Computed values

## Cu (Fm3̄m, no. 225), randomly placed Al atoms on Cu sites, defect-to-lattice-site ratio 12.0:100
DFT (PBEsol) results
atomic RMSD from ideal lattice sites: 0.05 Å
largest principal strain against the perfect crystal at equal volume (in any cell, uncertain by up to 2 points): 0.7 %